Task: estimate the PBEsol on rescaled r2SCAN geometries result for an extra H atom in amorphous Ta4N5 (in one cell, at the highest saddle of the easiest endless path, with nearby atoms N 1.25, N 1.36, Ta 2.06, Ta 2.40, Ta 2.59 Å away, without zero-point energy) (remark: not checked against measurements; for H in metallic glasses such barriers are mostly above the measured ones; a learned potential made the glass).
Answer: energy barrier to permeation per permeating atom measured from gas-phase H2 1.31 eV and diffusion energy barrier 1.70 eV